DFT results

Compound & System & Functional & Remark & Zinc-67 quadrupolar coupling C_Q [MHz] & Asymmetry parameter η of the electric field gradient tensor \\
\hline
amorphous In-Ga-Zn-O (In:Ga:Zn = 1:1:4) & Zn atom (bonded to 4 O; 3.64 Å from the defect) at interstitial H (charge +1; as a hydroxyl; nearest metals Ga at 2.5 Å, Zn at 2.5 Å, Zn at 2.5 Å, Zn at 2.6 Å and Zn at 2.9 Å) & r²SCAN & such values missed their lab check; a learned potential made the glass & 12.3 & 0.24 \\